First-principles data

Calculations on atomic F adsorbed on bare rutile GeO₂(110) (coverage of 0.93 nm⁻²) with r2SCAN+rVV10 (remark: not checked against measurements; a self-trapped state could be lower; the gap nearly closes, so it's sensitive to the cell and method; depends on the slab's thickness) yield an electronic adsorption energy ΔE_ads, exothermic negative of -2.41 eV and a binding energy relative to ½ F₂ (negative = more stable than ½ F₂) of -1.54 eV.
Calculations on SiF₃I adsorbed on the Si-terminated (10-11) surface of hexagonal MoSi₂ with r2SCAN+rVV10//rev-vdW-DF2 (remark: the same calculation in rev-vdW-DF2 missed its lab check) yield an adsorbate binding energy (negative = attractive) of -0.38 eV and a formation energy relative to HF(g), SiH₄(g), HI(g) and H₂(g) of -5.11 eV.
With RPBE-D3//r2SCAN+rVV10, we obtain for AlMe3 adsorbed on GaAs(100)-(2×2), ending in As-S pairs (coverage 0.78 × 10¹⁴ cm⁻², molecular state) (remark: not checked against measurements; counts from the monomer, though the vapour can be largely dimers; at best metastable, as a reacted form is lower in r2SCAN+rVV10) an electronic adsorption energy ΔE_ads, exothermic negative of -0.88 eV.
With HSE06-D3//r2SCAN+rVV10, we obtain for TiCl₄ adsorbed on germanium (100)-(2×1) terminated with one H per dimer atom (coverage 0.78 × 10¹⁴ cm⁻², molecular state) (remark: not checked against measurements) an electronic adsorption energy ΔE_ads, exothermic negative of -0.64 eV.
With optB88-vdW//rev-vdW-DF2, we obtain for atomic Cl adsorbed on Ni/Si-terminated NiSi(111) precovered with 1.9 (Cp) per nm² (1.54 nm² surface supercell) (remark: the same calculation in rev-vdW-DF2 missed its lab check on clean surfaces) an adsorbate binding energy (negative = attractive) of -3.96 eV.
With HSE06-D3//r2SCAN+rVV10, we obtain for atomic F adsorbed on bare hexagonal La2O3(0001) (coverage of 0.83 nm⁻²) (remark: not checked against measurements) an electronic adsorption energy ΔE_ads, exothermic negative of -2.68 eV and a binding energy relative to ½ F₂ (negative = more stable than ½ F₂) of -1.91 eV.
With RPA+rSE@PBEsol//r2SCAN+rVV10, we obtain for H₂S adsorbed on a β-Si₃N₄(10-10) surface terminated with 4.5 NH₂ nm⁻² and 4.5 NH nm⁻² (coverage 0.76 × 10¹⁴ cm⁻², molecular state) (remark: not checked against measurements) an electronic adsorption energy ΔE_ads, exothermic negative of -0.37 eV.
Calculations on Si₂Cl₆ on the silicon-terminated (021) surface of C49-phase TiSi₂ (lattice parameters a < c < b) with rev-vdW-DF2 (remark: this method missed its lab check) yield an adsorbate binding energy (negative = attractive) of -0.48 eV and a formation energy relative to HCl(g), SiH₄(g) and H₂(g) of -5.23 eV.
With optB88-vdW//rev-vdW-DF2, we obtain for Ru(EtCp)(dmpd) adsorbed on Ru(10-11) (dmpd: 2,4-dimethylpentadienyl) (remark: the same calculation in rev-vdW-DF2 missed its lab check) an adsorbate binding energy (negative = attractive) of -1.74 eV and a formation energy, ΔE_form, using solid Ru, CH₄ gas and H₂ gas as references of 12.34 eV.
With rev-vdW-DF2, we obtain for HF adsorbed on Mo(110) precovered with 8.0 O per nm² (1.12 nm² cell) (remark: this method missed its lab check on clean surfaces) an adsorbate binding energy (negative = attractive) of -0.41 eV and a ΔE_ads relative to the clean surface (positive = weaker adsorption) of -0.09 eV.
Calculations on AlCl2F adsorbed on Al/Rh-terminated RhAl(110) with r2SCAN+rVV10//rev-vdW-DF2 (remark: the same calculation in rev-vdW-DF2 missed its lab check; some starts fell apart, so it may be short-lived) yield an adsorbate binding energy (negative = attractive) of -2.30 eV and a formation energy referenced to solid Al and gas-phase HCl, HF and H₂ of -5.65 eV.
With rev-vdW-DF2, we obtain for IrF₅ adsorbed on the Ir (211) facet (remark: this method missed its lab check) an adsorbate binding energy (negative = attractive) of -4.46 eV and a formation energy, ΔE_form, using solid Ir, HF gas and H₂ gas as references of 1.87 eV.
Calculations on O₃ on the bare In₂O₃(111) surface, bixbyite structure (coverage 0.56 × 10¹⁴ cm⁻², molecular state) with RPBE-D3//r2SCAN+rVV10 (remark: at best metastable, as a reacted form is lower in r2SCAN+rVV10) yield an electronic adsorption energy ΔE_ads, exothermic negative of -0.35 eV.
With vdW-DF2, we obtain for tBuNH2 adsorbed on bare TiN(100) (coverage 0.86 × 10¹⁴ cm⁻², molecular state) (remark: the same calculation in r2SCAN+rVV10 missed its lab check) an electronic adsorption energy ΔE_ads, exothermic negative of -0.96 eV.
Calculations on SiCl₄ on am-InGaZnO₄ with a surface OH concentration of 6.9×10¹⁴ cm⁻² (coverage 0.86 × 10¹⁴ cm⁻², molecular state) with ωB97M-V//r2SCAN+rVV10 (remark: not checked against measurements; one small patch, and a learned potential made the glass; the surface is metastable, as it has a lower form; at best metastable, as a reacted form is lower in r2SCAN+rVV10) yield an electronic adsorption energy ΔE_ads, exothermic negative of -1.36 eV.
Calculations on Ni(iPr-amd)2 adsorbed on Al/Ni-terminated NiAl(110) (iPr-amd: N,N'-diisopropylacetamidinate) with optB88-vdW//rev-vdW-DF2 (remark: the same calculation in rev-vdW-DF2 missed its lab check) yield an adsorbate binding energy (negative = attractive) of -2.36 eV and a formation energy referenced to solid Ni and gas-phase CH₄, NH₃ and H₂ of 12.31 eV.